crystal  symmetry  case  method  result  expt.
Cd2BeO3  Cmc21  -  r²SCAN  ρ 6.47 g/cm³; energy relative to competing phases 82 meV per atom; cohesive energy per atom 4.16 eV/atom  -
NaTi₇N₈  Fm3̄m  -  r²SCAN  ρ 5.08 g/cm³; energy relative to competing phases 25 meV per atom; cohesive energy per atom 6.26 eV/atom; N(E_F) 0.34 per eV per atom  -
CdInBr3  Cmcm  -  r2SCAN+rVV10  ρ 5.24 g/cm³; energy relative to competing phases 8 meV per atom; cohesive energy per atom 2.60 eV/atom  -
PbCuO₂  Imma  -  r2SCAN+U  ρ 8.82 g/cm³; energy relative to competing phases 38 meV per atom  -
B-type Dy₂O₃  -  -  LDA  ρ 9.48 g/cm³; energy relative to competing phases 11 meV per atom  Dy2O3 (Ia-3): density = 8.16 g/cm³
Cu₈Ir₄Te₇I₈  P3m1  -  r²SCAN  ρ 6.92 g/cm³; energy relative to competing phases 110 meV per atom; cohesive energy per atom 3.32 eV/atom; N(E_F) 0.24 per eV per atom  -
β-GaS  P63/mmc  -  vdW-DF-cx  ρ 3.91 g/cm³; energy relative to competing phases -85 meV per atom  density = 3.86 g/cm³ (298 K)
Zr₂Au₃Al₄  Cmce  -  r²SCAN  ρ 9.25 g/cm³; energy relative to competing phases 5 meV per atom; cohesive energy per atom 4.62 eV/atom; N(E_F) 0.29 per eV per atom  -
Sr4Bi6Se13  P21/m  -  r2SCAN+rVV10  ρ 6.55 g/cm³; energy relative to competing phases -6 meV per atom; cohesive energy per atom 3.65 eV/atom  -
Cu₂In₂Se₃S  C2  -  r²SCAN  ρ 5.49 g/cm³; energy relative to competing phases 2 meV per atom; cohesive energy per atom 3.47 eV/atom  -
MgS  P4  -  r²SCAN  ρ 2.59 g/cm³; energy relative to competing phases 32 meV per atom; cohesive energy per atom 3.98 eV/atom  MgS (Fm-3m): density = 2.68 g/cm³ (pycnometry), cohesive energy = 185 kcal/mol (298 K)
Cs₇LiPt₄Br₈Cl₁₆  Cm  -  HSEsol  ρ 4.39 g/cm³; energy relative to competing phases 23 meV per atom  -
NaCl-type ScSe  -  -  r²SCAN  ρ 5.06 g/cm³; energy relative to competing phases 33 meV per atom; cohesive energy per atom 5.08 eV/atom; N(E_F) 0.60 per eV per atom  -
olivine-type LiFeAsO₄  -  -  r2SCAN+U  ρ 4.27 g/cm³; energy relative to competing phases 7 meV per atom  -
Co8Au  I4/mmm  -  r²SCAN  ρ 10.65 g/cm³; energy relative to competing phases 91 meV per atom; cohesive energy per atom 4.49 eV/atom; N(E_F) 0.64 per eV per atom  -
AgInS2  Pna21  -  r2SCAN+rVV10  ρ 4.91 g/cm³; energy relative to competing phases -9 meV per atom; cohesive energy per atom 3.55 eV/atom  AgInS2 (chalcopyrite, I-42d): density = 5 g/cm³ (low-temperature form)
NiCoO₂  R3̄m  -  r2SCAN+U  ρ 6.61 g/cm³; energy relative to competing phases 2 meV per atom  -
Li16BaLa7Al7SiO32  I-4  -  HSE06  ρ 4.46 g/cm³; energy relative to competing phases 34 meV per atom  -
CsSnTe₂  I4/mcm  -  r2SCAN+rVV10  ρ 5.38 g/cm³; energy relative to competing phases 45 meV per atom; cohesive energy per atom 3.00 eV/atom; N(E_F) 0.31 per eV per atom  -
PbTi₃(P₂O₇)₄  R3  -  r2SCAN+U+rVV10  ρ 3.38 g/cm³; energy relative to competing phases 36 meV per atom  -
Rh₂HfSn  I4/mmm  -  r²SCAN  ρ 12.52 g/cm³; energy relative to competing phases 3 meV per atom; cohesive energy per atom 5.96 eV/atom; N(E_F) 0.30 per eV per atom  -
corundum-type Ga₂O₃  -  -  r²SCAN  ρ 6.46 g/cm³; cohesive energy per atom 4.91 eV/atom  density = 6.44 g/cm³ (alpha); Ga2O3 (C2/m): cohesive energy = 4.94 eV per atom (heats of formation)
LuAu₃O₆  P3̄m1  -  r²SCAN  ρ 9.99 g/cm³; energy relative to competing phases 44 meV per atom; cohesive energy per atom 4.21 eV/atom  -
Hf2TiWC4  P2/m  -  r²SCAN  ρ 11.74 g/cm³; energy relative to competing phases 67 meV per atom; cohesive energy per atom 7.76 eV/atom; N(E_F) 0.32 per eV per atom  -
Cu2VI5  Cm  -  r²SCAN  ρ 5.27 g/cm³; energy relative to competing phases 19 meV per atom; cohesive energy per atom 2.80 eV/atom; N(E_F) 0.62 per eV per atom  -
TlScTe₂  R3̄m  -  r2SCAN+rVV10  ρ 6.73 g/cm³; cohesive energy per atom 3.97 eV/atom  -
Sc₃Pd₄Ge  Im3̄m  -  r²SCAN  ρ 7.69 g/cm³; energy relative to competing phases 208 meV per atom; cohesive energy per atom 4.78 eV/atom; N(E_F) 0.62 per eV per atom  -
wurtzite InN  -  -  r²SCAN  ρ 6.86 g/cm³; cohesive energy per atom 3.69 eV/atom  density = 6.88 g/cm³ (hexagonal, 298 K), cohesive energy = 3.98 eV per atom (wurtzite)
Hf₂CS₂  P3̄m1  -  r2SCAN+rVV10  ρ 8.03 g/cm³; energy relative to competing phases 114 meV per atom; cohesive energy per atom 6.87 eV/atom; N(E_F) 0.17 per eV per atom  -
BiOSe  I4/mmm  -  r2SCAN+D4  ρ 8.24 g/cm³; energy relative to competing phases 42 meV per atom  -
In₁₆Ga₁₅Si₂P₃₁  Pm  spin-paired calculation  r2SCANh  ρ 4.44 g/cm³  -
Ag2Hg2TiF18  P-3  -  r2SCAN+rVV10  ρ 5.30 g/cm³; cohesive energy per atom 2.90 eV/atom  -